Simulation summary

formula & space group & case & theory & remark & result \\
\hline
a-InGaZnO$_{4}$ with 6.9 OH/nm² & - & reaction O-H* + O-AlEt2* → (O)2AlEt* + C2H6 (later ligand exchange; following O-H* + AlEt3 → O-AlEt2* + C2H6; the grafted Al is bonded to one O and one OH of the surface), 1.16 nm² cell & HSE06-D3(BJ)//r2SCAN+rVV10 & not checked against measurements; one patch of a glass that a learned potential made & overall reaction energy to separated products, best site found -0.32 eV \\
alpha-Al2O3 & R-3c & interstitial Ga, in the lowest form on its migration path & DFT-r2SCAN & a rival form or path lies close; not checked against measurements & lowest eigenvalue of the elastic dipole tensor in charge state +1, with the Fermi level at the VBM (positive for lattice expansion) 27.8 eV; median eigenvalue of P$_{ij}$ for q = +1 and E$_{F}$ = E$_{v}$ (positive = lattice expansion) 27.8 eV; largest eigenvalue of the defect force-dipole tensor at charge +1, with the Fermi level at the valence band edge (positive when the defect expands the lattice) 51.4 eV \\
gaseous LaCl3(NH3) & - & name: amminetrichlorolanthanum & B2GP-PLYP-D3(BJ)//ωB97X-D3(BJ) & not checked against measurements & vertical ionisation energy (VIE) 10.56 eV; IE_ad 9.76 eV; vertical electron affinity 0.39 eV; adiabatic electron affinity (AEA) 0.72 eV; VDE (anion) 1.22 eV \\
a-SiO$_{2}$ (4.1 OH/nm²) & - & reaction O-H* + Mo(C6H6)2 → O-Mo(C6H6)(C6H6·H)* at a full inhibitor layer of bis(dimethylamino)dimethylsilane (bound by SiMe2(NMe2)2 + H* → SiC4H12N* + C2H7N; 2.1 per nm²), less one molecule per cell,, 1.45 nm² cell & rev-vdW-DF2//r2SCAN+rVV10 & not checked against measurements; a spectator ligand has slipped on or left its metal; a structure isn't fully relaxed; one patch of a glass that a learned potential made; the reference layer relaxed to a lower form; the slab has a lower form & E$_{TS}$ relative to the separated reactants 1.33 eV; ΔE‡ shift of the TS level by the inhibitor (inhibited − uninhibited, best site on each) 1.32 eV \\
amorphous HfO2 with 6.7 OH per nm² & - & HfI4 adsorbed, 1.19 nm² cell & transition-state theory on ωB97M-V//r2SCAN+rVV10 & not checked against measurements; one patch of a glass that a learned potential made & activation energy for molecular desorption from the Arrhenius equation at 250 °C 3.13 eV; log10 k$_{des}$ (k$_{des}$ in s⁻¹) for desorption of the intact molecule at 150 °C -19.0; log10 k$_{des}$ (k$_{des}$ in s⁻¹) for desorption of the intact molecule at 250 °C -11.9; log10 k$_{des}$ (k$_{des}$ in s⁻¹) for desorption of the intact molecule at 350 °C -7.1; log10 k$_{des}$ (k$_{des}$ in s⁻¹) for desorption of the intact molecule at 450 °C -3.6 \\
the reaction NH2* + O* → NH* + OH* on Ru(10-15) & - & - & rev-vdW-DF2 & this method missed its lab check & transition-state energy relative to the separately adsorbed reactants 1.49 eV \\
amorphous mixed oxide of indium, gallium and zinc in the atomic proportions 5:1:6 & - & 30 In atoms, defect-free, quenched sample 1 & DFT-r2SCAN & not checked against measurements; a learned potential made the glass & initial-state contribution to the indium 1s binding-energy shift, averaged over the 13 atoms bonded to 5 O and referenced to the average of all indium atoms 0.11 eV; initial-state contribution to the indium 1s binding-energy shift, averaged over the 15 atoms bonded to 6 O and referenced to the average of all indium atoms -0.10 eV \\
rutile tin(IV) oxide & P4$_{2}$/mnm, no. 136 & sodium replacing tin & DD-RSH-CAM & a charge may not be stable; the host's gap may be too wide & (-2/-1) defect level above the top of the valence band 2.84 eV; (-2/-1) defect level below the bottom of the conduction band 1.30 eV; (-3/-2) defect level above the top of the valence band 3.06 eV; (-3/-2) defect level below the bottom of the conduction band 1.09 eV \\
β-ZrF4(100) with one added ZrF4 unit & - & reaction Zr(acac)* + 3 F* → ZrF3(acac)(g) at the added Zr atom (originally bonded to 6 F), 1.54 nm² cell & rev-vdW-DF2//r2SCAN+rVV10 & not checked against measurements & etch product desorption energy 1.92 eV \\
fluorinated β-Ga$_{2}$O$_{3}$(010) with 11.6 F/nm² & - & ligand transfer F* + Al(CH3)3 → CH3* + AlF(CH3)2, which hands CH3 to a top Ga atom (originally bonded to 3 F and 2 O; already with 2 CH3 in place of as many F; already 2.8 Å from its original site), 1.37 nm² cell & HSE06-D3(BJ)//r2SCAN+rVV10 & r2SCAN+rVV10 missed its lab check on barriers; a barrierless path may exist; a higher saddle may lie on the way; a lower path may exist; a surface atom is also pulled from its site; other bonds change too; the surface is metastable, as it has a lower form & largest cumulative energy rise from any state to a later one on the reaction and desorption pathway 1.20 eV \\
gas-phase dissociative ionization e⁻ + SiF2(OMe) → SiF(OMe) + F⁺ + 2 e⁻ & - & - & B2GP-PLYP-D3(BJ)//ωB97X-D3(BJ) & not checked against measurements & reaction threshold energy from thermochemistry at 0 K 21.86 eV \\
GeSi$_{3}$ & P$\bar{4}$m2, no. 115 & palladium replacing silicon, an ordered alloy, on the 1c site with 4 Si neighbours at a mean 2.36 Å & r2SCAN with HSE06 band edges & unreliable, as a larger cell changes the relaxation energy greatly; this method missed its lab check on levels & relaxation energy for electron capture in charge state +1 0.19 eV; average phonon energy for electron capture in charge state +1 28 meV \\